[r2SCAN meta-GGA] N interstitial at the coincidence-site interface between Si-terminated CoSi2(111) and Ta-terminated WC-type TaN(0001), one solute atom per 0.86 nm², matched at 7:12 surface cells, rotated by 10.9°, TaN strained by -2.2% and -2.2% (remark: not checked against measurements; an idealized interface, with no sites tried inside the TaN; the conductor would break within itself first): free-surface segregation energy from its most stable form, which pushes one Co off its site into an interstice, in bulk CoSi2 (negative if bound) (solute on the TaN fracture surface) = -4.02 eV